Calculated properties

compound; system; method; remark; result
free pair of neutral helium and magnesium atoms; lowest electronic state found, the interaction energy over the bare nuclei's repulsion; scalar-relativistic r²SCAN; not checked against measurements; "screening function at an interatomic distance of 0.05 Å 0.730; screening function at an interatomic distance of 0.07 Å 0.658; screening function at an interatomic distance of 0.1 Å 0.569; screening function at an interatomic distance of 0.125 Å 0.505; screening function at an interatomic distance of 0.15 Å 0.448; screening function at an interatomic distance of 0.2 Å 0.355"
free pair of neutral sodium and iridium atoms; lowest electronic state found, the interaction energy over the bare nuclei's repulsion; scalar-relativistic r²SCAN; "not checked against measurements; lacks spin-orbit coupling, which matters here"; "screening function at an interatomic distance of 0.9 Å 0.0114; screening function at an interatomic distance of 1 Å 0.00794; screening function at an interatomic distance of 1.1 Å 0.00546; screening function at an interatomic distance of 1.2 Å 0.00372; screening function at an interatomic distance of 1.3 Å 0.00253; screening function at an interatomic distance of 1.4 Å 0.00174"
free pair of neutral lithium and calcium atoms; lowest electronic state found, the interaction energy over the bare nuclei's repulsion; scalar-relativistic r²SCAN; not checked against measurements; "screening function at an interatomic distance of 0.07 Å 0.630; screening function at an interatomic distance of 0.1 Å 0.535; screening function at an interatomic distance of 0.125 Å 0.473; screening function at an interatomic distance of 0.15 Å 0.423; screening function at an interatomic distance of 0.2 Å 0.346; screening function at an interatomic distance of 0.25 Å 0.285"
free pair of neutral tin and thallium atoms; lowest electronic state found, the interaction energy over the bare nuclei's repulsion; scalar-relativistic r²SCAN; not checked against measurements; "screening function at an interatomic distance of 0.9 Å 0.00839; screening function at an interatomic distance of 1 Å 0.00596; screening function at an interatomic distance of 1.1 Å 0.00422"
free pair of neutral rubidium and indium atoms; lowest electronic state found, the interaction energy over the bare nuclei's repulsion; scalar-relativistic r²SCAN; not checked against measurements; "screening function at an interatomic distance of 0.3 Å 0.123; screening function at an interatomic distance of 0.35 Å 0.0983; screening function at an interatomic distance of 0.4 Å 0.0791; screening function at an interatomic distance of 0.45 Å 0.0627; screening function at an interatomic distance of 0.5 Å 0.0507; screening function at an interatomic distance of 0.6 Å 0.0348"
free pair of neutral iron and bismuth atoms; lowest electronic state found, the interaction energy over the bare nuclei's repulsion; scalar-relativistic r²SCAN; not checked against measurements; "screening function at an interatomic distance of 0.35 Å 0.0871; screening function at an interatomic distance of 0.4 Å 0.0681; screening function at an interatomic distance of 0.45 Å 0.0543; screening function at an interatomic distance of 0.5 Å 0.0437; screening function at an interatomic distance of 0.6 Å 0.0282; screening function at an interatomic distance of 0.7 Å 0.0185"
free pair of neutral gallium and cesium atoms; lowest electronic state found, the interaction energy over the bare nuclei's repulsion; scalar-relativistic r²SCAN; not checked against measurements; "screening function at an interatomic distance of 0.3 Å 0.123; screening function at an interatomic distance of 0.35 Å 0.0970; screening function at an interatomic distance of 0.4 Å 0.0777; screening function at an interatomic distance of 0.45 Å 0.0614; screening function at an interatomic distance of 0.5 Å 0.0492; screening function at an interatomic distance of 0.6 Å 0.0331"
free pair of neutral helium and vanadium atoms; lowest electronic state found, the interaction energy over the bare nuclei's repulsion; scalar-relativistic r²SCAN; "not checked against measurements; r2SCAN's free V atom has a configuration that isn't the lowest in CCSD(T)"; "screening function at an interatomic distance of 1.6 Å 0.00165; screening function at an interatomic distance of 1.8 Å 0.000823; screening function at an interatomic distance of 2 Å 0.000528; screening function at an interatomic distance of 2.2 Å 0.000404; screening function at an interatomic distance of 2.4 Å 0.000322"
free pair of neutral nickel and germanium atoms; lowest electronic state found, the interaction energy over the bare nuclei's repulsion; scalar-relativistic r²SCAN; not checked against measurements; "screening function at an interatomic distance of 1.2 Å 0.00309; screening function at an interatomic distance of 1.3 Å 0.00195; screening function at an interatomic distance of 1.4 Å 0.00114; screening function at an interatomic distance of 1.5 Å 0.000580; screening function at an interatomic distance of 1.6 Å 0.000191; screening function at an interatomic distance of 1.8 Å -0.000251"
an isolated pair of neutral Ne and Br atoms; lowest electronic state found, the interaction energy over the bare nuclei's repulsion; scalar-relativistic r²SCAN; not checked against measurements; "screening function at an interatomic distance of 0.45 Å 0.0868; screening function at an interatomic distance of 0.5 Å 0.0719; screening function at an interatomic distance of 0.6 Å 0.0506; screening function at an interatomic distance of 0.7 Å 0.0351; screening function at an interatomic distance of 0.8 Å 0.0237; screening function at an interatomic distance of 0.9 Å 0.0161"
free pair of neutral sulfur and rubidium atoms; lowest electronic state found, the interaction energy over the bare nuclei's repulsion; scalar-relativistic r²SCAN; not checked against measurements; "screening function at an interatomic distance of 1.8 Å 0.000839; screening function at an interatomic distance of 2 Å 0.000128; screening function at an interatomic distance of 2.2 Å -0.000330; screening function at an interatomic distance of 2.4 Å -0.000614"
single gas-phase pair of neutral Rb atoms; lowest electronic state found, the interaction energy over the bare nuclei's repulsion; scalar-relativistic r²SCAN; not checked against measurements; "screening function at an interatomic distance of 1.3 Å 0.00473; screening function at an interatomic distance of 1.4 Å 0.00368; screening function at an interatomic distance of 1.5 Å 0.00286; screening function at an interatomic distance of 1.6 Å 0.00222; screening function at an interatomic distance of 1.8 Å 0.00134; screening function at an interatomic distance of 2 Å 0.000802"
free pair of neutral boron and bromine atoms; lowest electronic state found, the interaction energy over the bare nuclei's repulsion; scalar-relativistic r²SCAN; not checked against measurements; "screening function at an interatomic distance of 0.9 Å 0.0207; screening function at an interatomic distance of 1 Å 0.0140; screening function at an interatomic distance of 1.1 Å 0.00881; screening function at an interatomic distance of 1.2 Å 0.00495; screening function at an interatomic distance of 1.3 Å 0.00215; screening function at an interatomic distance of 1.4 Å 0.000156"
an isolated pair of neutral P and Ni atoms; lowest electronic state found, the interaction energy over the bare nuclei's repulsion; scalar-relativistic r²SCAN; not checked against measurements; "screening function at an interatomic distance of 1.1 Å 0.00563; screening function at an interatomic distance of 1.2 Å 0.00366; screening function at an interatomic distance of 1.3 Å 0.00226; screening function at an interatomic distance of 1.4 Å 0.00123; screening function at an interatomic distance of 1.5 Å 0.000462; screening function at an interatomic distance of 1.6 Å -7.66e-05"
an isolated pair of neutral Y and Pb atoms; lowest electronic state found, the interaction energy over the bare nuclei's repulsion; scalar-relativistic r²SCAN; not checked against measurements; "screening function at an interatomic distance of 0.35 Å 0.0820; screening function at an interatomic distance of 0.4 Å 0.0646; screening function at an interatomic distance of 0.45 Å 0.0509; screening function at an interatomic distance of 0.5 Å 0.0405; screening function at an interatomic distance of 0.6 Å 0.0268; screening function at an interatomic distance of 0.7 Å 0.0184"
an isolated pair of neutral Li and Na atoms; lowest electronic state found, the interaction energy over the bare nuclei's repulsion; scalar-relativistic r²SCAN; not checked against measurements; "screening function at an interatomic distance of 2 Å 0.00133; screening function at an interatomic distance of 2.2 Å -0.000576; screening function at an interatomic distance of 2.4 Å -0.00210"